Crystal  Symmetry  Case  Method  Remark  Result
non-crystalline Ga-Zn oxide of metal composition Ga:Zn = 5:1  -  Ga atom (bonded to 4 O; 3.55 Å from the defect) at an O vacancy holding one H (charge -1; as H on metal; the missing O was bonded to 3 Ga; nearest metals Ga at 1.6 Å, Ga at 1.7 Å, Ga at 2.1 Å, Ga at 3.2 Å and Ga at 3.6 Å)  LAK on r²SCAN geometries  such values missed their lab check; a learned potential made the glass; metals trap two of the electrons  ⁷¹Ga C_Q 17.6 MHz
ZrSiO4  I41/amd  N substitutional on O next to an Y substitutional on Zr (N_O–Y_Zr), charge 0, spin 1, about Cs symmetry, nucleus: Zr with 7 O at 2.06 to 2.30 Å and 1 N at 2.26 Å, 2.26 Å from the atom with the most spin  HSE06  the isotropic part is numerically unsure by about 3 MHz; the isotropic part lacks core polarization  zirconium-91 principal hyperfine coupling (smallest in magnitude) 9.12 MHz; ⁹¹Zr principal hyperfine coupling constant of intermediate magnitude 9.84 MHz; largest-magnitude principal value of the ⁹¹Zr hyperfine tensor 11.0 MHz
reaction Hf(cyclo[C(CH2)CHCHCHCH])(CH3O)(MeCp)(CH3)* → Hf(CH3O)(MeCp)(CH3)* + cyclo[C(CH2)CHCHCHCH]* on Hf/N-terminated HfN(100)  -  -  harmonic transition-state theory on optB88-vdW//rev-vdW-DF2  the same calculation in rev-vdW-DF2 missed its lab check on barriers; the saddle has no imaginary mode on a rigid slab  log10 of the backward rate constant in site⁻¹ s⁻¹ at 300 °C and unit coverages 6.5
a free-standing (110) film of 6 cation layers cut from tetragonal (P42/nmc) ZrO2  -  indexed on a 3.6 × 3.6 × 5.2 Å cell, with 1 × (O replaced by 2 F) on each face per 26 Å² cell  r²SCAN+rVV10  not checked against measurements; it may have no barrier to the lower form; only metastable  excess energy over the most stable geometry identified for the same slab 161 meV per cation
diamond cubic Si  Fd-3m  Ag on Si's site next to interstitial H, charge 0, spin 1, about C3v symmetry, nucleus: Si with 1 H at 1.49 Å and 3 Si at 2.33 Å, 4.29 Å from the atom with the most spin  DD-PBE0 on HSE06 geometries  not fully relaxed; the isotropic part lacks core polarization  ²⁹Si a_iso 2.69 MHz; b(²⁹Si) (A∥ = a + 2b) 0.32 MHz
α-cristobalite SiO2(101) surface with 4.9 single silanol groups/nm²  -  reaction B-O-H* + Ti(OMe)4 → B-O-Ti(OMe)3* + MeOH (next cycle's ligand exchange; following O-H* + BCl3 → O-BCl2* + HCl and then O-BCl2* + H2O → O-BCl(OH)* + HCl and then O-BCl(OH)* + H2O → O-B(OH)2* + HCl; the grafted B is bonded to one O of the surface), slab area 1.63 nm² per cell  HSE06-D3(BJ)//r²SCAN+rVV10  not checked against measurements  adsorption energy E_ads of the reactant (negative = exothermic) -1.18 eV; energy of reaction ΔEr (reactants and products both separated) -0.47 eV; pre-desorption reaction energy E_rxn (vs. separated reactants) -1.05 eV; E_des of the gas-phase product 0.58 eV
reaction Ru(C6H6)(chd)* → Ru(C6H6)* + chd* on Ru(10-15) precovered with 5.9 NH per nm²  -  1.69 nm² cell, chd: 1,3-cyclohexadiene  r²SCAN+rVV10//rev-vdW-DF2  the same calculation in rev-vdW-DF2 missed its lab check on clean surfaces' barriers; the barrier may be far too high, as the path may not begin at the reactant's lowest pose; the layer rearranges into a higher form than its reference, and a lower one may exist; the search may have missed a lower arrangement of the layer; DFT didn't follow the whole path; it binds differently on the clean surface  difference in gas-referenced transition-state energy between the covered and clean surfaces (covered − clean) 2.75 eV
Zr2Al2O7 (amorphous)  -  reaction Zr-O + NH3 → Zr-NH2 + H-O of one molecule with one Zr-O bond, reacting bond 2.03 Å long, chosen for low transition-state and product energies, attacked atom Zr bonded to 7 O, leaving atom O bonded to 1 Al and 2 Zr, angles 104° and 129° to the bond  r²SCAN+rVV10  barely checked against measurements; a learned potential made the glass; other bonds change too; probably about 0.2 eV too low, to judge by coupled cluster on molecules; the search is unsure in glasses with a metal; includes the molecule's move from another atom, where it may react more easily; the attacked bond doesn't fully break  reaction barrier measured from the molecule's most stable state beside the bond 1.40 eV
amorphous mixed oxide of indium, gallium and zinc in the atomic proportions 1:3:2  -  Ga atom (bonded to 5 O; 3.29 Å from the defect) at interstitial H (charge -1; as H on metal; nearest metals In at 1.9 Å, Ga at 1.9 Å, Zn at 2.0 Å, Ga at 3.1 Å and Ga at 3.3 Å)  r2SCAN  such values missed their lab check; a learned potential made the glass; usually not the lowest form at this charge  ⁷¹Ga C_Q 20.6 MHz; asymmetry parameter η of the electric field gradient tensor 0.75
SiH3 on the Ir(111) surface at a hexafluoroacetylacetonate precoverage of 1.9 nm⁻²  -  1.61 nm² cell, hfac: hexafluoroacetylacetonate  RPBE//rev-vdW-DF2  the same calculation in rev-vdW-DF2 missed its lab check on clean surfaces; a bond is so stretched that an adsorbate may be little more than its pieces; an adsorbed state may be short-lived  formation energy (reference species: SiH4(g), H2(g)) -0.60 eV
Ge4Se3S  P-1  I on Se's site, an ordered alloy, on the 2i site with 3 Ge neighbours at a mean 2.57 Å  r²SCAN+rVV10  -  Bader charge on I for defect charge state q = +1 -0.34 e; Bader charge on I for defect charge state q = -1 -0.42 e
the reaction HCN* → CH* + N* on Si-terminated NbSi2(10-12) precovered with 3.9 Si per nm²  -  1.53 nm² cell  r²SCAN+rVV10//rev-vdW-DF2  the same calculation in rev-vdW-DF2 missed its lab check on clean surfaces' barriers; the surface itself rearranges; an adsorbed state may be short-lived; the search may have missed a lower arrangement of the layer  ETS − E(separately adsorbed products) 2.00 eV
Ru2Al3  I4/mmm  interstitial B, under 1 bar each of B2H6 and H2, if no compound forms  r²SCAN+rVV10 on rescaled r²SCAN geometries  not checked against measurements; beyond the dilute limit, so only a formal value  log10 of the equilibrium concentration of dissolved B in atoms per host atom at 400 °C -1.8; log10 of the equilibrium concentration of dissolved B in atoms per host atom at 800 °C 0.7
monoclinic (P21/c) HfO2 with Ba on 3.12% of the cation sites and Ta on 6.25% of the cation sites  -  stress-free, one quasi-random Hf29Ta2BaO64 cell  HSE06  not checked against measurements  computed band-gap energy (counting any defect levels) 4.96 eV
reaction Rh(C2H4)2(acac)* → Rh(C2H4)(acac)* + C2H4* on Rh(111) precovered with 10.2 Si per nm²  -  1.57 nm² cell, acac: acetylacetonate  rev-vdW-DF2  this method missed its lab check on clean surfaces' barriers; no saddle was found on the path; further bonds break past the saddle  E_max(proposed path) − E(gas-phase reactant) -3.05 eV
reaction of adsorbed ZrI4 with adsorbed AlCl2 to adsorbed AlCl2I and adsorbed ZrI3 on Al-terminated D0₂₃-ZrAl3(110)  -  -  rev-vdW-DF2  this method missed its lab check  activation energy relative to the separately adsorbed reactants 0.39 eV
interstitial H in amorphous In2O3  -  charge +1, as a hydroxyl whose O is bonded to In at 2.22 Å, In at 2.30 Å, In at 2.38 Å, with the next O 1.86 Å from H  r2SCAN  a learned potential made the glass; this method's wavenumbers just missed their lab check  O-H stretching frequency in the harmonic approximation 3451 cm⁻¹; bond length d(O-H) 0.980 angstrom; net Bader charge of H 0.58 e
HfSiO4 (amorphous)  -  reaction Hf-O + HBr → Hf-Br + H-O of one molecule with one Hf-O bond, attack at Hf in 5-fold O coordination, leaving O attached to 1 Si and 1 Hf with a bond angle of 109°, at one 1.99 Å bond selected for a low-energy TS  PBE0-D3(BJ) on r²SCAN+rVV10 geometries  a learned potential made the glass  computed Eg(Γ) before the molecule arrives 6.72 eV; computed HOMO–LUMO gap of the reactant-complex cell at Γ 6.25 eV
first TS on the In–As cleavage pathway for water attack on the InAs model cluster In(OH)2(H2O)-AsH2 in aqueous solution  -  4 further explicit waters, in pure water, hydrolysis; at this point: H transfer  B3LYP-D4/C-PCM  -  In-As bond distance (bond to the leaving group) 2.599 angstrom; absolute value of the imaginary frequency 924 cm⁻¹
amorphous In-Ga-Zn oxide (In:Ga:Zn = 1:4:1)  -  O atom (bonded to 2 Ga and 1 Zn at 1.83 to 1.90 Å), defect-free, quenched sample 6  LAK on r²SCAN geometries  such values missed their lab check; a learned potential made the glass  ¹⁷O quadrupole coupling C_Q (eQV_zz/h) 4.64 MHz
isolated Ir adatom at the A-type step (square microfacet) of Al(111)  -  -  RPBE  the same calculation in r2SCAN+rVV10 missed its lab check on barriers; the adatom is metastable, as it's lower once it enters or rearranges the surface; it may sink or react before it hops  migration barrier on the upper terrace, by hopping 0.216 eV; barrier to adatom hopping along the ascending step edge, on the lower terrace side 0.816 eV
reaction Mo(CH2CHCH2)Cp(CO)2* → MoCp(CO)2* + CH2CHCH2* on Mo(110) precovered with 11.4 O per nm²  -  cell cross-section 1.75 nm^2  harmonic transition-state theory on r²SCAN+rVV10//rev-vdW-DF2  the same calculation in rev-vdW-DF2 missed its lab check on clean surfaces' barriers; the layer rearranges into a higher form than its reference, and a lower one may exist; the layer has a lower arrangement that the search missed; may be too fast, as any rise to the separated fragments isn't counted  200 °C forward rate constant, log10(k/s⁻¹) 8.1; 300 °C forward rate constant, log10(k/s⁻¹) 8.8; 400 °C forward rate constant, log10(k/s⁻¹) 9.3
alpha-SnO  -  H in an interstitial position next to H in an interstitial position (H_i–H_i), charge +2, C1 symmetry, local vibrational mode: the highest of 6, mainly a stretch of O-H  r2SCAN  the structure may be metastable in r2SCAN  harmonic isotopic wavenumber shift for H → D substitution at both H sites of the defect -919.4 cm⁻¹; ν(H)/ν(D) (harmonic, H → D at both defect H atoms) 1.373; change in harmonic vibrational frequency on ¹⁸O labelling of one ¹⁶O lying 0.98 Å from the H of the defect -11.3 cm⁻¹
rutile SnO2  P42/mnm  C substitutional on O (C_O), q = -1, S = 1/2, no electron-phonon scattering, orientational average  HSE06 (partly with r²SCAN force constants) + T-matrix and Boltzmann transport  the same calculation in r2SCAN missed its lab check on dopants that give free carriers; the defect's scattering is probably a little low; leaves out scattering by the defect's spin or reorientation  lattice thermal conductivity at room temperature for a defect concentration of 1 × 10¹⁷ cm⁻³ 47.7 W m⁻¹ K⁻¹; phonon heat conductivity for 1 × 10¹⁸ defects per cubic centimetre at room temperature 47.7 W m⁻¹ K⁻¹; phonon contribution to the thermal conductivity at room temperature with 1 × 10¹⁹ defects per cm³ 47.2 W m⁻¹ K⁻¹; phononic thermal conductivity at room temperature with 1 × 10²⁰ defects per cubic centimeter 43.3 W m⁻¹ K⁻¹; lattice thermal conductivity at room temperature for a defect concentration of 1 × 10²¹ cm⁻³ 28.4 W m⁻¹ K⁻¹